DFT results

GeSiO4 (space group Cmmm), +2.25% shear strain between [001] and [100] by PBE (remark: without LO-TO splitting) → highest zone-center phonon frequency 852 cm-1